- Sc5GaN6 (No. 123): DFT-PBEsol formation energy per atom -1.74 eV/atom
- K2NiO2 (No. 139): DFT-PBE maximum spin magnetic moment on a single atom 1.146 Bohr magnetons
- LiRhPtBi (No. 216): DFT-PBEsol formation energy per atom -0.22 eV/atom
- TiSnSSe3, nanosheet, +2% uniaxial strain along the shortest lattice vector: DFT-PBE vacuum work function 5.73 eV
- SrCu2Ge2 (No. 139): DFT-PBE density of states N(E) averaged over approximately EF ± 0.2 eV 0.323 states/eV per atom
- K2WCl6 (Fm-3m), +1% biaxial strain in the (001) plane, other dimensions held: DFT (r2SCAN) average nearest-neighbour interatomic distance 2.616 Å, shortest center-to-vertex distance in the Cl coordination polyhedron 2.368 Å, maximum first-shell bond length around chlorine 2.373 Å
- ZrNbN2 (I41/amd), +1% biaxial strain in the (001) plane: DFT (LDA) (remark: doubtful) strain-induced change in total energy 4.852 meV atom⁻¹
- tetragonal PTO (No. 99), +2.4% [001] uniaxial strain: DFT-PBE lattice parameter a 3.821 Å, cell length c 4.880 Å, mass density 7.063 g/cm³, average nearest-neighbour interatomic distance 1.989 Å, shortest center-to-vertex distance in the Ti coordination polyhedron 1.742 Å, maximum first-shell bond length around titanium 1.742 Å [measured: unstrained PbTiO3 (P4mm): density = 7.9 g/cm³ (single crystal); unstrained PbTiO3 (tetragonal perovskite, P4mm): a = 3.905 Å (293 K)]
- GeSi4 (No. 8): DFT-PBE lattice parameter a 12.96 Å, lattice parameter b 3.911 Å, cell length c 9.573 Å, mass density 2.909 g/cm³, average nearest-neighbour interatomic distance 2.379 Å, lattice angle β of the conventional cell 119.5 degrees
- In5GaNAs5 (No. 156): MACE-MPA-0 (machine-learned potential) formation energy per atom -0.05 eV/atom
- HfZnO3 (R32), +2.25% uniaxial strain along [0001]: DFT-PBEsol lattice parameter a 5.225 Å, cell length c 14.85 Å, mass density 8.282 g/cm³, average nearest-neighbour interatomic distance 2.023 Å, shortest center-to-vertex distance in the Hf coordination polyhedron 2.032 Å, maximum first-shell bond length around hafnium 2.166 Å
- Li3Ag3PAs (No. 156), +0.5% [0001] uniaxial strain: DFT-PBE density of states N(E) averaged over approximately EF ± 0.2 eV 0.041 states/eV per atom
- HfReS2Se2 (No. 156), biaxial ε∥ = +3%, (0001) plane: PBE+D3(BJ) volume 21.6 Å^3/atom
- rutile (titanium dioxide), biaxial ε∥ = +3%, (100) plane: GFN1-xTB (tight binding) strain-induced change in total energy 13.49 meV atom⁻¹, mean biaxial stress (tension positive) 7.736 GPa
- ZrMoSi4 (No. 3): MACE-MPA-0 (machine-learned potential) formation energy per atom -0.44 eV/atom
- ZrTaSi2 (No. 65): DFT-PBE avg. Fermi velocity vF 5.063 10⁵ m/s